First-principles data

HSE06 gives the (11-20) surface of AuAgCuIn (space group P3m1) (4.5 Å film) an electron work function of 4.56 eV.
LDA predicts that a substitutional S impurity at the Se site (S_Se) in a sheet of CoSe (1 in 18) has an electron work function of 4.46 eV.
EV93 gives Fe₃Cr₅ (0 1 0) (space group Cmmm, No. 65) (9.9 Å film) (remark: doubtful) an electron work function of 4.33 eV.
r2SCAN gives SnAuNiSb (112̄0) (space group P3m1, No. 156) (8.2 Å film) an electron work function of 4.70 eV.
r2SCAN gives Cr₂Sc₂CSi₂ (1 0 0) (space group C2/m, No. 12) (4.2 Å film) (remark: doubtful: the cell isn't fully relaxed) an electron work function of 3.90 eV.
optB88-vdW predicts that a (100)-oriented film of NiRb₃O₂ (about 9 Å thick, with Cs for the outermost Rb) has an electron work function of 1.08 eV.
r2SCAN predicts that HfCu₂P₂ (0001) (space group P3̄m1, No. 164) (12.1 Å film) (remark: doubtful) has an electron work function of 4.38 eV.
r2SCAN gives Cu₅Ag₄ (0 0 1) (space group P1̄, No. 2) (11.6 Å film) an electron work function of 4.06 eV.
r2SCAN gives the (11-20) surface of V2Ru3Ge2 (space group R3m) (10.4 Å film) an electron work function of 4.54 eV.
PBEsol gives Co₃Fe₂Ge (101̄0) (space group P3̄m1, No. 164) (3.4 Å film) an electron work function of 4.48 eV.
rev-vdW-DF2 gives InPtMg (1 1 0) (space group I4mm, No. 107) (14.7 Å film) an electron work function of 4.39 eV.
PBEsol predicts that the (001) surface of MgZn2 (space group C2/c) (9.7 Å film) has an electron work function of 3.78 eV.